DFT results

Calculations on Pt₂AuZn (space group P4/mmm) with r2SCAN meta-GGA yield a density of states within about 0.4 eV of the Fermi level of 0.376 states/eV per atom. With PET-OMat-S (machine-learned potential), we obtain for Al5Ga3P2Sb6 (space group Pm) a longitudinal speed of sound in a polycrystal of 4.641 km/s, a transverse speed of sound in a polycrystal of 2.647 km/s and an elastic Debye temperature of 289.2 K. With r2SCAN meta-GGA, we obtain for YScNi₂Zn (space group Imm2) a lattice constant a of 4.156 Å, a lattice constant b of 5.233 Å, a lattice constant c of 7.803 Å, a density of 6.195 g/cm³, a mean distance to the nearest neighbour of 2.550 Å and a shortest distance between two atoms of 2.410 Å. Calculations on a substitutional As impurity at the Te site (As_Te) in NbTeBr₃ (space group P2/c) (1 of 8 replaced) with HSE06+D3(BJ) yield a substitution energy of 0.86 eV. With r2SCAN meta-GGA, we obtain for the (101) face of SrCu₄Sn₂ (space group I4/mcm) (8.4 Å thin film) a density of states within about 0.2 eV of the Fermi level of 0.377 states/eV per atom. Calculations on Ni₇Si (space group Fm3̄m) with r²SCAN+rVV10 yield a density of states within about 0.4 eV of the Fermi level of 0.906 states/eV per atom, a spin polarisation near the Fermi level of -57.76 % and a largest spin moment on one atom of 0.827 μB. With HSE12, we obtain for the (110) surface of HgGeSe (space group Pmn21) (9.9 Å film) an ionization energy of 4.95 eV. Calculations on a (110)-oriented film of FePd₂Zn (~8 Å thick, outermost Zn replaced by Ag) with HSE06 hybrid DFT yield a density of states within about 0.2 eV of the Fermi level of 0.260 states/eV per atom and a largest spin moment on one atom of 3.492 μB.